Computed values

TASK gives a V_O centre in the near-interface region of the SiO2/4H-SiC(11-20) system (in the amorphous SiO2, 0.6 Å away from interface 1) (remark: one site in one model; one charge is only metastable; the same calculation in HSE06 missed its lab check) an Et − Ev (+2/+1), 4H-SiC of -0.42 eV and an Et − Ev (+1/0), 4H-SiC of -0.17 eV.